TaCrLa2N5 (P21, no. 4); r2SCAN meta-GGA; Ta 5d electron count per atom (filled states) 2.7; mean energy of the filled tantalum 5d states measured from the valence band edge -4.04 eV; N 2p electron count per atom (filled states) 4.0; mean energy of the filled nitrogen 2p states measured from the valence band edge -3.26 eV
VU3Tl3Se8 (R-3m, no. 166); r²SCAN+rVV10; μ_0M_s 0.26 T; spin polarization ratio at the Fermi level 100 %
BaTeSe3 (P21/c, no. 14); r²SCAN+rVV10; Ba 5p electron count per atom (filled states) 6.0; occupied Ba 5p band centre relative to E_F -12.98 eV; Te 5s electron count per atom (filled states) 1.9; occupied Te 5s band centre relative to E_F -11.58 eV; Te 5p electron count per atom (filled states) 3.5; Se 4p electron count per atom (filled states) 4.7
TbSeO3F (P21/m, no. 11); r2SCAN meta-GGA; electron eff. mass (26° off the (100) normal) 1.4 m0; effective electron mass in the b direction 1.5 m0; effective mass of electrons at an angle of 6° to [10−1] 4.6 m0
Pb3Pt2RhEuLa2 (Amm2, no. 38); r2SCAN meta-GGA; Eu 4f electron count per atom (filled states) 6.8; occupied Eu 4f band centre relative to E_F -0.31 eV; Rh 4d electron count per atom (filled states) 8.4; occupied Rh 4d band centre relative to E_F -2.14 eV; Pt 5d electron count per atom (filled states) 9.0; occupied Pt 5d band centre relative to E_F -3.17 eV
In2CdNa3O6 (C2/m, no. 12); r2SCAN meta-GGA; shortest In–O bond length 2.17 Å; shortest Cd–O bond length 2.24 Å; shortest Na–O bond length 2.36 Å
CdGa2Se3S (P1); r²SCAN+rVV10; effective mass of electrons at an angle of 22° to [1−1−1] 0.17 m0; effective mass of electrons at an angle of 21° to [110] 0.18 m0; effective mass of electrons at an angle of 11° to the normal of the ab plane 0.25 m0
C7H9FO3 (P212121, no. 19); r²SCAN+rVV10; enthalpy of formation -0.45 eV/atom
WCr2CuO8 (Cmmm, no. 65); r²SCAN+U; magnitude of e²qQ/h at the Cr site 18.3 MHz; position of the highest-frequency peak in the chromium NQR spectrum 9.86 MHz; electric field gradient V_zz at W 10.7 ×10²¹ V/m²; EFG asymmetry (W) 0.31
GaPd5Sc2 (Pbam, no. 55); r2SCAN meta-GGA; second-order elastic constant C44 32.1 GPa; second-order elastic constant C55 29.4 GPa; second-order elastic constant C66 28.4 GPa
Ni2Mn (I41/amd, no. 141); r2SCAN meta-GGA; electric field gradient V_zz at Mn -0.18 ×10²¹ V/m²; EFG asymmetry (Mn) 0.06; magnitude of e²qQ/h at the Mn site 1.43 MHz; position of the highest-frequency peak in the manganese NQR spectrum 0.429 MHz
TiNbCu2Ge4 (P4mm); r2SCAN meta-GGA (remark: metallic, and in good metals electrons carry most of the heat); bulk-to-shear modulus ratio 1.58; longitudinal wave speed c_L 5.78 km s⁻¹; transverse wave speed c_T 3.38 km s⁻¹; average elastic wave velocity v_m 3.75 km s⁻¹; θ_D 453 K; glass limit of κ_lat 1.1 W/m·K